Calculated properties

crystal; case; theory; remark; result
bare Cu(111) slab; "reaction HfCp(NMe2)3 → Hf(C5H5)(NMe2)2* + NMe2* (HfCp(NMe2)3 = (cyclopentadienyl)tris(dimethylamido)hafnium) at a full inhibitor layer of butanoic acid (bound by nPrCOOH → C4H7O2* + ½ H2; 6.1 per nm²), less one molecule per cell,, lateral cell area: 1.48 nm²"; optB88-vdW//r2SCAN+rVV10; "not checked against measurements; a surface atom is drawn up, over an unknown barrier"; reaction energy (from the separated reactants to the adsorbed products) 2.07 eV
bare Ru(0001) slab; "reaction Mn(EtCp)2 → C14H17Mn* + H* (by C-H scission; Mn(EtCp)2 = bis(ethylcyclopentadienyl)manganese), lateral cell area: 1.01 nm²"; rev-vdW-DF2//r2SCAN+rVV10; "not checked against measurements; other bonds change too; the gas's spin state is unsure"; reaction energy (from the separated reactants to the adsorbed products, with the surface annealed) -4.85 eV
a-HfO2 with a surface OH coverage of 6.7 per nm²; "reaction C8H11O3Si* + H* → C8H12O3Si at a full inhibitor layer of trimethoxy(phenyl)silane (bound by SiPh(OMe)3 + H* → SiC8H11O2* + CH4O; 2.5 per nm²), lateral cell area: 1.19 nm²"; ωB97M-V//r2SCAN+rVV10; "r2SCAN+rVV10 missed its lab check on layers' densities and losses; one patch of a glass that a learned potential made"; "reaction energy (to the adsorbed products) 0.86 eV; reaction energy (to the separated products) 2.38 eV; desorption energy of the gaseous product 1.52 eV"
bare TiN(100) surface; "reaction [C6H6N]* + ZrCl4 → Cl* + [C6H6N]ZrCl3 at a full inhibitor layer of aniline (bound by aniline → C6H6N* + ½ H2; 4.5 per nm²), lateral cell area: 1.78 nm²"; r2SCAN+rVV10; not checked against measurements; reaction energy (from the separated reactants to the separated products) 0.75 eV